First-principles data

Sr2GaTaO6 (I4/m), -2% uniaxial strain along [001] by DFT-PBEsol => average transverse strain 0.702 %
Ni6BSi2 (P-62m, No. 189), -0.8% uniaxial strain along [0001] by DFT-PBEsol => average transverse strain 0.313 %
LaAgTa2O7 (I-4m2, No. 119), -3% uniaxial strain along [110] by DFT-PBEsol => average transverse strain 1.131 %
Sn3Si (P3m1), -2.25% uniaxial strain along [0001] by DFT-PBEsol => average transverse strain 0.477 %
Ta4OsFe2Ir (R-3m, No. 166), -1.2% uniaxial strain along [0001] by DFT-PBEsol => average transverse strain 0.438 %
TaWTe8 (P422), -1% uniaxial strain along [001] by DFT-PBE => average transverse strain 0.128 %
trigonal Te, +3.6% uniaxial strain along [0001] by PBE+D3(BJ) => average transverse strain -1.641 %
SiGe (P3m1), +0.5% uniaxial strain along [1-100] by DFT (LDA) => average transverse strain -0.086 %
SnGe (P3m1, No. 156), -2.4% uniaxial strain along [0001] by DFT-PBEsol => average transverse strain 0.584 %
Ga5AlPAs5 (P3m1, No. 156), +1% uniaxial strain along [1-100] by DFT-PBE => average transverse strain -0.207 %
orthorhombic NaOH, -1.5% uniaxial strain along [010] by DFT-PBE => average transverse strain 0.100 %
SrPbTi2O6 (I-42m, No. 121), +3% uniaxial strain along [001] by DFT-PBE => average transverse strain -0.905 %
InGaS2 (P-6m2), -1.5% uniaxial strain along [1-100] by PBE+D3(BJ) => average transverse strain 0.373 %
BiRuO3 (R3c, No. 161), -0.75% uniaxial strain along [0001] by DFT-PBE => average transverse strain 0.166 %
LaInO3 (R-3c, No. 167), -2% uniaxial strain along [0001] by DFT-PBEsol => average transverse strain 0.455 %
SrCaPt3O8 (R3m, No. 160), -0.8% uniaxial strain along [11-20] by DFT-PBE => average transverse strain 0.281 %
SnSi7C8 (R3m, No. 160), +2% uniaxial strain along [11-20] by DFT-PBE => average transverse strain -0.307 %
MnFe2Pt (Pmm2), +1.5% uniaxial strain along [010] by DFT-PBE => average transverse strain -0.523 %
ScGaO3 (P6_3/mmc, No. 194), -2% uniaxial strain along [0001] by DFT-PBEsol => average transverse strain 0.666 %
CaCoNiP2 (I-4m2, No. 119), +2.4% uniaxial strain along [001] by DFT-PBEsol => average transverse strain -0.564 %
YGdO3 (P3m1, No. 156), -1% uniaxial strain along [1-100] by DFT-PBEsol => average transverse strain 0.445 %
Ti5RuAlC3 (R3m, No. 160), +3% uniaxial strain along [0001] by DFT (LDA) => average transverse strain -0.642 %
MoReS2Se2 (P-6m2), +1% uniaxial strain along [1-100] by PBE+D3(BJ) => average transverse strain -0.220 %
Mn2Fe5 (R-3m, No. 166), +4.5% uniaxial strain along [0001] by DFT-PBE (remark: doubtful) => average transverse strain -0.733 %